Calculated properties

crystal, symmetry, functional, remark, result
Sr2FeRhO6, P-6m2, r2SCAN, -, largest local moment 2.03 Bohr magnetons; magnetization 0.00 T; energy gain of the FM state over the most stable alternative spin configuration -12 meV per magnetic atom
NaMgMn2Te4, I-4, PBE, -, largest local moment 4.09 Bohr magnetons; magnetization 0.38 T; abs(P(E_F)) 100 %; energy gain of the FM state over the most stable alternative spin configuration 0.0 meV per magnetic atom
Y4Fe3IrSi4, P-4m2, r2SCAN, -, largest local moment 2.45 Bohr magnetons; magnetization 0.00 T; abs(P(E_F)) 0.0 %; energy gain of the FM state over the most stable alternative spin configuration -26 meV per magnetic atom
Ti6ZnGe, Fm-3m, r2SCAN, -, largest local moment 0.43 Bohr magnetons; magnetization 0.00 T; abs(P(E_F)) 0.0 %; energy gain of the FM state over the most stable alternative spin configuration -5 meV per magnetic atom
Li2CoF4, P-1, r2SCAN, the magnetic order is undecided, largest local moment 2.58 Bohr magnetons; magnetization 0.31 T; energy gain of the FM state over the most stable alternative spin configuration -12 meV per magnetic atom
FeHfTaO6, P-421m, PBE, -, largest local moment 3.64 Bohr magnetons; magnetization 0.00 T; energy gain of the FM state over the most stable alternative spin configuration -219 meV per magnetic atom
RaBaTiTcO6, Cm, r2SCAN+rVV10, -, largest local moment 1.49 Bohr magnetons; magnetization 0.00 T; energy gain of the FM state over the most stable alternative spin configuration -387 meV per magnetic atom
MnReO4, P-1, r2SCAN, -, largest local moment 3.61 Bohr magnetons; magnetization 0.00 T; abs(P(E_F)) 0.0 %; energy gain of the FM state over the most stable alternative spin configuration -92.5 meV per magnetic atom
CoRuO4, I41md, r2SCAN+U, -, largest local moment 0.90 Bohr magnetons; magnetization 0.00 T; abs(P(E_F)) 0.0 %; energy gain of the FM state over the most stable alternative spin configuration -12 meV per magnetic atom
Ac2NiCoO6, P4/mmm, r2SCAN+U, -, largest local moment 1.78 Bohr magnetons; energy gain of the FM state over the most stable alternative spin configuration 87 meV per magnetic atom
LaMnRuGe2, P4/nmm, r2SCAN, -, largest local moment 3.82 Bohr magnetons; magnetization 0.00 T; abs(P(E_F)) 0.0 %; energy gain of the FM state over the most stable alternative spin configuration -213 meV per magnetic atom
CrTaF7, C2/c, r2SCAN+U, -, largest local moment 3.07 Bohr magnetons; magnetization 0.00 T; energy gain of the FM state over the most stable alternative spin configuration -5 meV per magnetic atom
CdNi2O4, I41/a, r2SCAN+U, -, largest local moment 1.01 Bohr magnetons; magnetization 0.30 T; energy gain of the FM state over the most stable alternative spin configuration 6.3 meV per magnetic atom
Na3U2Sb4, P63/mcm, PBE, -, largest local moment 2.66 Bohr magnetons; magnetization 0.30 T; abs(P(E_F)) 48 %; energy gain of the FM state over the most stable alternative spin configuration 31 meV per magnetic atom
HfNi4As2, P42/mnm, r2SCAN, the magnetic order is undecided, largest local moment 0.09 Bohr magnetons; magnetization 0.05 T; abs(P(E_F)) 4 %; energy gain of the FM state over the most stable alternative spin configuration 0.0 meV per magnetic atom
Ag5O(SO4)2, Imm2, r2SCAN, the magnetic order is undecided, largest local moment 0.43 Bohr magnetons; magnetization 0.00 T; energy gain of the FM state over the most stable alternative spin configuration -0.8 meV per magnetic atom
Ra2ReTcO6, Fm-3m, r2SCAN, -, largest local moment 1.45 Bohr magnetons; magnetization 0.00 T
NiTiN, P4/nmm, r2SCAN, -, largest local moment 0.48 Bohr magnetons; magnetization 0.00 T; abs(P(E_F)) 0.0 %; energy gain of the FM state over the most stable alternative spin configuration -10 meV per magnetic atom
NiHPO4·3H2O, P1, r2SCAN+U+rVV10, -, largest local moment 1.74 Bohr magnetons; magnetization 0.00 T; energy gain of the FM state over the most stable alternative spin configuration -3 meV per magnetic atom
LaNiO3, R-3c, r2SCAN, -, largest local moment 1.33 Bohr magnetons; magnetization 0.00 T; energy gain of the FM state over the most stable alternative spin configuration -5 meV per magnetic atom
WBO4, I41/amd, r2SCANh, -, largest local moment 0.46 Bohr magnetons; magnetization 0.00 T; energy gain of the FM state over the most stable alternative spin configuration -68 meV per magnetic atom
Na2IrO4, C2/c, r2SCAN+rVV10, -, largest local moment 0.90 Bohr magnetons; magnetization 0.00 T; energy gain of the FM state over the most stable alternative spin configuration -167 meV per magnetic atom
Li2MgBi, F-43m, r2SCAN, -, largest local moment 0.19 Bohr magnetons; magnetization 0.10 T; abs(P(E_F)) 14 %; energy gain of the FM state over the most stable alternative spin configuration 15 meV per magnetic atom
MgV4O5, R3m, r2SCAN+U, -, largest local moment 2.18 Bohr magnetons; magnetization 0.00 T; energy gain of the FM state over the most stable alternative spin configuration -392 meV per magnetic atom